Task: estimate the PBEsol ΔSCF on r²SCAN+rVV10 geometries result for a C atom (in a molecule with no bond to the surface; bonded to 2 H, O and C; one of 4 alike) of intact adsorbed Si(OEt)4 on hydroxyl-terminated α-Al2O3(0001) at a bridging OH coverage of 15.3 nm⁻² (coverage 0.73 × 10¹⁴ cm⁻²) (remark: its lab check passed, but had no case like this).
Answer: binding energy Eb of the carbon 1s level with respect to the vacuum level of the surface without adsorbates (calibrated to one measured line) 291.10 eV

Q: What does r²SCAN+rVV10 give for the etch step (*Ge)2(*GeBr)GeBr + H2O(g) → (*Ge)2GeBr(OH) + *GeHBr (H2O breaking the Ge-Ge dimer bond) on Br-terminated Ge(100)-(2×1) (one Br per dimer atom) (simulation cell of 1.28 nm²) (remark: its k-points omit Γ, so the gap may be too wide)?
A: The highest occupied level of the slab relative to the vacuum level before reaction is -6.04 eV and the E_LUMO (slab, before reaction, vs. vacuum) is -4.78 eV.

Q: What does rev-vdW-DF2//r²SCAN+rVV10 give for the removal of one surface atom as NO(g) on initially clean (100) surface of ZrN after 1.2 N per nm² have each been replaced by 2 O (surface area of 0.84 nm² per cell) (remark: not checked against measurements; an upper bound)?
A: The energy required for removal at the least strongly held site found, any ligands being taken from the surface is 8.23 eV.

Q: What does r²SCAN give for an O atom (bonded to 3 In; 2.75 Å from the defect) at an O vacancy holding one H (charge +1; as H on metal; the missing O was bonded to 4 In; nearest metals In at 2.0 Å, In at 2.2 Å, In at 2.2 Å, In at 2.3 Å and Ga at 3.3 Å) in amorphous indium gallium zinc oxide with an atomic ratio of In:Ga:Zn = 3:2:1 (remark: such values missed their lab check; a learned potential made the glass)?
A: The nuclear quadrupole coupling constant C_Q of ¹⁷O is 6.27 MHz and the quadrupole asymmetry parameter η is 0.24.

Task: estimate the r²SCAN+rVV10//rev-vdW-DF2 result for CH3CHI on Me-amd-precovered Ru(0001) (3.1 Me-amd/nm²) (1.59 nm² cell, Me-amd: N,N'-dimethylacetamidinate) (remark: the same calculation in rev-vdW-DF2 missed its lab check on clean surfaces).
Answer: ΔE_form with CH4, HI and H2 gases as the energy reference 2.58 eV

Q: What does DD-r²SCAN give for the vacancy–Ca complex (v(O)–Ca(Y)) in cubic Y2O3 (lowest-energy configuration for each charge state) (remark: the supercell may bias an open shell's anisotropy; not checked against measurements)?
A: The minimum dE_f/dε over defect orientations for biaxial tensile strain in the (001) plane, charge state 0 is -26 meV/%, the biaxial strain coefficient of the defect formation energy ((001) plane, tensile positive), highest value over all orientations, charge state 0 is -22 meV/%, the strain sensitivity of the defect formation energy under [110] uniaxial tensile stress, signed minimum over orientations (q = 0) is -13 meV/% and the rate of change of the formation energy with uniaxial-stress tensile strain along [110], q = 0, highest value over orientations is -5 meV/%.

Task: estimate the r²SCAN-D4/SMD//B3LYP-D4 with no outer waters result for the aqueous-phase ligand substitution [Cu(H2O)6]²⁺ + C5H10NO2S⁻ → [Cu(C5H10NO2S)(H2O)3]⁺ + 3 H2O (ligand, in any protonation state: L-methioninate) (remark: the same calculation in ωB97M-V/SMD missed its lab check; the method's mean absolute error on like measurements is 10.1 log units).
Answer: log K for binding at 25 °C 22.5

Task: estimate the HSE06 result for missing O atom with 2 H atoms added, near the boundary of amorphous HfO2 on amorphous SiO2 (2.0 angstroms inside the HfO2 (amorphous) from interface 1) (remark: one site in one model; a metastable level; this method missed its lab check).
Answer: (+2/+1) charge transition level above the VBM of amorphous HfO2 4.89 eV and (+1/0) charge transition level above the VBM of amorphous HfO2 2.44 eV

Task: estimate the HSE06 on r²SCAN geometries result for an In atom (bonded to 4 O; to 5 O without the defect; 2.48 Å from the defect) at an O vacancy holding one H (charge +1; as H on metal; the missing O was bonded to 2 In and 1 Ga; nearest metals Ga at 1.8 Å, In at 2.5 Å, In at 2.5 Å, Zn at 3.2 Å and In at 3.6 Å) in amorphous indium gallium zinc oxide with an atomic ratio of In:Ga:Zn = 5:1:6 (remark: such values missed their lab check, which had only other elements; a learned potential made the glass).
Answer: QCC C_Q for In-115 -400 MHz

Q: What does r²SCAN give for a near-interface Ga dangling bond (3 × N back bonds) with NH2 added, SiO2 on polar GaN faces (depth 0.6 Å in the GaN, Ga-polar (0001) face against SiO2, interface 1) (remark: one site in one model; the site was built around H, so may be tight; a lower structure may be missing; the passivant also bonds to other atoms; its depth differs with its charge; not checked against measurements)?
A: The E_bind (>0 = bound) relative to free NH2•, charge +1 before and after is 1.31 eV, the E_bind (>0 = bound) relative to free NH2•, charge 0 before and after is 3.78 eV, the energy released on binding a free NH2 radical, EF at the VBM of GaN is 1.61 eV, the Eb relative to an isolated NH2 radical (positive if bound), EF at midgap of GaN is 2.73 eV and the NH2 dissociation energy to the free NH2 radical, Fermi level at the conduction-band edge of GaN is 3.78 eV.

Task: estimate the HSE06 on r²SCAN geometries result for a Zn atom (bonded to 5 O at 1.95 to 2.32 Å) in amorphous In-Ga-Zn oxide (In:Ga:Zn = 2:1:2) (defect-free, quenched sample 7) (remark: such values missed their lab check; a learned potential made the glass).
Answer: zinc-67 quadrupolar coupling C_Q -11.2 MHz

Q: What does r²SCAN give for cleavage through a sheet of Re on Ir sites in the (111) plane of Ir (space group Fm-3m) (3.91 Re per nm² or 1 per 4 primitive cells of the plane, neutral cell, cut between atomic planes 2.22 Å apart)?
A: The cohesive stress at a rigid separation of 0.25 Å is 38.8 GPa, the cohesive stress at a rigid separation of 0.45 Å is 44.8 GPa, the cohesive stress at a rigid separation of 0.65 Å is 41.2 GPa, the cohesive stress at a rigid separation of 0.9 Å is 32.4 GPa, the cohesive stress at a rigid separation of 1.4 Å is 16.2 GPa and the cohesive stress at a rigid separation of 2.2 Å is 4.44 GPa.

Task: estimate the r²SCAN+rVV10 result for MoSSe bilayer, AbA AbA stacked, layers Se-Mo-S (lower) and S-Mo-Se (upper) counted from the bottom (with +2% biaxial strain applied, stacking notation starts at the bottom, capitals mark anions) (remark: not checked against measurements).
Answer: energy difference ΔE with respect to the AbA BcB stacking order 79.84 meV per unit cell and interlayer separation measured between the facing planes of atoms 3.701 Å

Task: estimate the HSE06 result for the vacancy–C complex (v(N)–C(N)) in beta-Si3N4 (N sites with 3 Si ligands, mean bond length 1.73 Å, and 3 Si ligands, mean bond length 1.74 Å, net spin moment 0 μB when the charge is 0 and 1 μB when it is -1) (remark: one vibration describes it poorly; such barriers missed their lab check, and real ones can be far lower).
Answer: Marcus barrier for conduction-band electron capture by the 0 charge state 0.14 eV and Marcus-theory energy barrier to hole capture, initial charge -1 0.85 eV

Task: estimate the rev-vdW-DF2 result for an ordered monolayer of the sulfonic acid C4H10O3S (R-SO3H → RSO3* + ½ H2, R = butyl) on clean Ta(110) (4.35 molecules/nm², 1 per cell).
Answer: number of gauche defects in the tails 0 per cell, average number of bonds to the surface 3 per molecule and mean molecule–substrate oxygen–tantalum bond distance 2.27 Å

Q: What does r²SCAN give for an In atom (bonded to 5 O; to 6 O without the defect; 3.99 Å from the defect) at interstitial H (charge -1; as a hydroxyl; nearest metals Ga at 2.6 Å, In at 2.6 Å, In at 2.6 Å, Ga at 3.1 Å and In at 3.2 Å) in amorphous In-Ga oxide (In:Ga = 1:1) (remark: not checked against measurements; a learned potential made the glass; it may ionize in a larger cell; metals trap two of the electrons, and in HSE06 such forms are almost never as stable as charge +1; includes a lasting rearrangement of the glass; without the cell's charged background, about 0.2 eV higher per unit of positive charge; with the core hole its sign may differ)?
A: The initial-state In 1s core-level binding energy shift relative to the In average in the defect-free film is 0.27 eV and the In 1s binding energy shift in the initial-state approximation, relative to the same atom without the defect is 0.14 eV.

Task: estimate the DD-RSH-CAM result for Mn substituting for Zr in TiZrPb2O6 (space group No. 160) (remark: this method missed its lab check on levels).
Answer: 0–0 transition energy for electron capture starting from charge state -1 2.82 eV, Franck–Condon relaxation energy on electron trapping by the -1 charge state 2.01 eV, mean phonon energy ħω for electron capture at q = -1 68 meV and classical barrier height Eb for radiationless electron capture at defect charge -1 0.08 eV

Q: What does r²SCAN with HSE06 band edges give for interstitial Ag in zinc-blende GaP (space group F-43m) (remark: a lower state may be missing)?
A: The highest thermodynamically stable charge state is 1 e and the lowest charge state that is stable is -1 e.

Task: estimate the DD-PBE0 on HSE06 geometries result for the Cu–La complex (Cu(i)–La(Hf)) in monoclinic HfO2 (charge -1, spin 1/2, about C1 symmetry, nucleus: Hf with 7 O at 2.10 to 2.26 Å and 1 Cu at 2.69 Å, 2.69 Å from the atom with the most spin) (remark: hardly checked against measurements for such a metal; this charge is never the stable one; the orbital term is left out, and may be large; the isotropic part lacks core polarization).
Answer: A_iso(¹⁷⁷Hf) -0.43 MHz and ¹⁷⁷Hf anisotropic hyperfine parameter b (A∥ = a + 2b) 3.93 MHz

Task: estimate the LAK on r²SCAN geometries result for an O atom (bonded to 4 Zn; 3.78 Å from the defect) at an O vacancy (charge +2; the missing O was bonded to 3 In and 1 Zn; nearest metals In at 2.3 Å, In at 2.4 Å, In at 2.7 Å, Zn at 2.8 Å and Zn at 3.2 Å) in amorphous indium zinc oxide with an atomic In:Zn ratio of 1:5 (remark: such values missed their lab check; a learned potential made the glass).
Answer: nuclear quadrupole coupling constant C_Q of ¹⁷O 1.28 MHz

Task: estimate the HSE06 result for the Si–Al complex (Si(Ge)–Al(Ge)) in rutile GeO2 (charge 0, spin 1/2, about Cs symmetry, nucleus: Ge with 6 O at 1.83 to 2.02 Å, 2.02 Å from the atom with the most spin).
Answer: CQ(⁷³Ge) 26.1 MHz, η 0.52, integrated spin magnetization in the atom's Voronoi volume -0.008 electrons, s-orbital spin population in the atom's PAW sphere -0.002 electrons, site-projected net spin of p character (PAW sphere) -0.006 electrons and atomic d spin population ρd (PAW sphere) -0.002 electrons

Task: estimate the rev-vdW-DF2 result for Si2H6 on F/Rh(111) at an F precoverage of 9.9 atoms/nm² (in-plane cell area 1.01 nm²) (remark: this method missed its lab check on clean surfaces; it may split as it lands).
Answer: E_ads (negative if bound) -2.14 eV

Task: estimate the r²SCAN+rVV10 result for a neutral S atom on Si's site in H-covered Si(001)-2×1, strained by +3.0% in its plane (2.51 nm² cell) (remark: includes a rearrangement of the surface).
Answer: mean S–host bond length d_avg at a site in the second atomic layer 2.30 Å, average length of the S–host bonds in the third atomic layer, in the trough between dimer rows 2.39 Å and mean S–host bond length in the fourth atomic layer (between the dimer rows) 2.39 Å

Q: What does r²SCAN give for TiO2 (space group No. 141) (anatase, shearing (011) planes in the [100] direction, other stresses allowed to relax)?
A: The normal strain εn across the shear plane at γ = 14.9% is -0.8 %, the normal strain εn across the shear plane at γ = 15.3% is -1.0 %, the normal strain εn across the shear plane at γ = 15.8% is -2.3 % and the normal strain εn across the shear plane at γ = 17.5% is -2.7 %.

Q: What does DD-PBE0 on HSE06 geometries give for the Si–Cl complex (Si(Zr)–Cl(O)) in monoclinic ZrO2 (charge 0, spin 1/2, on the O site with 3 Zr at a mean 2.09 Å, about C1 symmetry, nucleus: Zr with 6 O at 2.11 to 2.30 Å and 1 Cl at 2.54 Å, with the most spin) (remark: not checked against measurements; this charge is never the stable one)?
A: The ⁹¹Zr nuclear quadrupole coupling constant (NQCC) is -24.2 MHz.

Task: estimate the r²SCAN result for a free-standing [001] nanowire (d = 0.84 nm) of ZrSi2 (space group No. 63) (12 atoms/cell, cell formula Zr4Si8) (remark: this method missed its lab check on elements' work functions; magnetic here, unlike the bulk, perhaps spuriously).
Answer: workfunction ϕ 3.97 eV

Task: estimate the PBEsol on HSE06 geometries result for the Sn–N complex (Sn(Ga)–N(O)) in beta-Ga2O3 (space group No. 12) (spin-1/2 complex with net charge +1 and nearly Cs symmetry, on the gallium and oxygen sites with 6 O and 3 Ga neighbors at mean distances of 2.00 and 1.87 Å respectively).
Answer: total gallium spin population 0.00 electrons, total nitrogen spin population 0.78 electrons, total oxygen spin population 0.23 electrons and total tin spin population 0.00 electrons

Task: estimate the rev-vdW-DF2 result for MoO2(acac)2 adsorbed on Mo(110) precovered with 5.7 CH3 per nm² (1.75 nm² cell, acac: acetylacetonate) (remark: this method missed its lab check on clean surfaces).
Answer: E_ads (negative if bound) -3.87 eV

Task: estimate the rev-vdW-DF2 result for Al(CH3CH(CH2)CH3)3 adsorbed on Al-terminated θ-CuAl2(001) precovered with 1.6 Me-amd per nm² (1.83 nm² cell, Me-amd: N,N'-dimethylacetamidinate) (remark: this method missed its lab check on clean surfaces).
Answer: E_ads (negative if bound) -1.47 eV

Task: estimate the ωB97M-V//ωB97X-D3(BJ) (ωB97X-V for some structures) result for the reactant complex (RC) of the oxidative addition Ru(C6H6)(g) + HBr(g) → RuH(C6H6)Br(g) (on the triplet surface) (remark: not checked against measurements).
Answer: H_rel (298 K, separated reactants as zero) -52.9 kJ/mol

Task: estimate the HSE06 result for Ge on La's site next to interstitial O in hexagonal La2O3 (space group P-3m1) (charge 0, spin 1/2, about C1 symmetry, nucleus: La with 7 O at 2.36 to 2.72 Å, 2.63 Å from the atom with the most spin) (remark: this charge is never the stable one; the isotropic part lacks core polarization).
Answer: A_iso(¹³⁹La) -11.1 MHz and axial component T of the ¹³⁹La A-tensor (A∥ = a_iso + 2T) -1.08 MHz

Q: What does HSE06 give for an N-vacancy–2H complex near the interface of an Al2O3 overlayer on GaN(0001) (depth 0.9 Å in the GaN, N-polar (000-1) face against Al2O3, interface 2) (remark: one site in one model; not checked against measurements)?
A: The passivation energy referenced to molecular H2 (negative = exothermic, EF at mid-gap of GaN) is -0.55 eV.